DFT results

Compound & Space group & Theory & Increase in the magnetic moments when the cell volume grows by 1% [%] \\
\hline
cubic Co2MnAl & Fm-3m & DFT-r2SCAN & 0.68 \\
Co2Si & Pnma & DFT-r2SCAN & 1.49 \\